r²SCAN run on monoclinic SrNbWO6 [#14] finished: density = 6.46 g/cm³, energy above competing phases = 40 meV/atom, cohesive energy = 6.53 eV/atom, states at Fermi level = 0.23 per eV per atom
r²SCAN run on trigonal BeB2C2 [#164] finished: formation energy = 0.04 eV per atom
r2SCAN+rVV10 run on Ti2OSe2 [P21/m] finished: largest atomic moment = 0.41 μB, magnetisation = 0.00 T, size of the spin polarisation at Fermi level = 3 %, lead of parallel spins over the best other order = -12 meV per magnetic atom
PBEsol+DMFT at 600 K with a fixed double counting, paramagnetic run on hexagonal Ti12MnAl3 [#187], double counting: fixed, bands: pbesol, kelvin: 600 finished: paramagnet's gap by DMFT = 0.0 eV, lasting local moment by DMFT = 3.03 μB, instantaneous local moment by DMFT = 3.34 μB
r2SCAN+rVV10 run on tetragonal MgTi3Mn2Pd2 [#123] finished: calculated band gap = 0.00 eV
r²SCAN run on Al6ON3 [P3m1] finished: formation energy = -1.35 eV per atom
r²SCAN run on monoclinic AgGa2ZrO6 [#13] finished: density = 6.51 g/cm³, energy above competing phases = 67 meV/atom, cohesive energy = 5.28 eV/atom, states at Fermi level = 0.10 per eV per atom
r²SCAN run on tetragonal ZrMo2O6 [#136] finished: volume = 11.9 Å³ per atom